Calculated properties

| Formula | Symmetry | Theory | Result |
|---|---|---|---|
| Fr₂NaGdBr₆ | Fm-3m | r2SCAN+rVV10 | site moments (Gd) 6.96 μB |
| VCo₃Ni₄ | I4/mmm | r²SCAN | site moments (V) -0.62 μB; site moments (Ni) 0.56 μB |
| VBO3 | P21/m | r2SCAN+U | site moments (V) 1.57 μB |
| La2ScAs2 | P4/mbm | r2SCAN+rVV10 | site moments (La) 0.05 μB; site moments (Sc) 0.22 μB |
| Ni4RhPt5 | P4/mmm | r²SCAN | site moments (Rh) 0.96 μB |
| La2RhPtSi4 | Amm2 | r²SCAN | site moments (Rh) 0.37 μB; site moments (Pt) 0.16 μB |
| TiNiGe₂ | P4/nmm | r²SCAN | site moments (Ti) 0.15 μB; site moments (Ni) 0.43 μB |
| HfTi₃Zn₈ | P3m1 | r²SCAN | site moments (Hf) 0.42 μB |
| KEu(CO3)2 | C2/c | r²SCAN | site moments (Eu) 6.02 μB |
| CdPtRh2O6 | Cmmm | r²SCAN | site moments (Pt) 0.09 μB; site moments (Rh) 0.34 μB |
| Ca₃LaSn₂ | Pmc2₁ | r²SCAN | site moments (La) 0.22 μB |
| TiMnNi₂Ir₂Al₂ | P-4m2 | r²SCAN | site moments (Ti) -0.06 μB; site moments (Mn) 3.64 μB; site moments (Ni) 0.55 μB; site moments (Ir) 0.13 μB |
| Na2YTiS4 | P2/m | r²SCAN | site moments (Ti) 0.82 μB |
| Ce2BiN | P4/nmm | r2SCAN+rVV10 | site moments (Bi) -0.04 μB; site moments (N) -0.06 μB |
| ScVO₃ | R-3 | r2SCAN+U | site moments (V) 1.55 μB |
| Ti4CrTc5 | P4/mmm | r²SCAN | site moments (Cr) -0.25 μB |
| Am₄S₇ | P-42m | r²SCAN | site moments (Am) 5.95 μB |
| RbRu₂O₈ | R-3m | r²SCAN | site moments (Ru) 0.20 μB |
| Cs₂Mg₃NpF₁₂ | R-3m | r2SCAN+U | site moments (Np) 2.59 μB |
| Ni₂CoGa | I4/mmm | r²SCAN | site moments (Ni) 0.37 μB; site moments (Co) 1.70 μB; site moments (Ga) -0.04 μB |
| V₅Cr | Cmmm | r²SCAN | site moments (Cr) -0.50 μB |
| Hf3MnFe8 | R3m | r²SCAN | site moments (Mn) 3.65 μB |
| Rb2InNpCl6 | P21/c | r2SCAN+U | site moments (Np) 3.70 μB |
| Tl₃Pu₂ZrTe₆ | C2/m | r2SCAN+rVV10 | site moments (Pu) 5.13 μB; site moments (Zr) 0.28 μB |
| Co₃V(PO₄)₄ | Pm | r2SCAN+U | site moments (V) -0.79 μB |
| ZnSc₄N₃ | P6₃/mmc | r²SCAN | site moments (Zn) 0.04 μB |
| Eu₂Zn₂GeSi | P-6m2 | r²SCAN | site moments (Eu) 6.81 μB; site moments (Ge) -0.06 μB; site moments (Si) -0.07 μB |
| CrSi4O10 | P-1 | r2SCAN+U | site moments (Cr) 1.57 μB |
| Na₂Mn₂USe₆ | C2/m | r2SCAN+rVV10 | site moments (Mn) 4.12 μB; site moments (U) 1.58 μB |
| ZrNb₃Fe₈ | R3m | r²SCAN | site moments (Zr) -0.55 μB |
| C₁₆H₂₀CuN₄O₆ | P-1 | r2SCAN+rVV10 | site moments (Cu) 0.65 μB |
| Rb₂Cu₃NiF₁₂ | R-3m | r2SCAN+U | site moments (Ni) 1.72 μB |